DFT results

Compound & Case & Theory & Remark & Total spin population on the La atoms [electrons] & Total spin population on the O atoms [electrons] & Total spin population on the Si atoms [electrons] \\
\hline
hexagonal La$_{2}$O$_{3}$ & vacancy-Si pair (V$_{La}$–Si$_{La}$), defect charge -1, electron spin 1/2, point symmetry ~C1 & DD-PBE0 on HSE06 geometries & this charge is never the stable one & -0.02 & 1.02 & 0.00 \\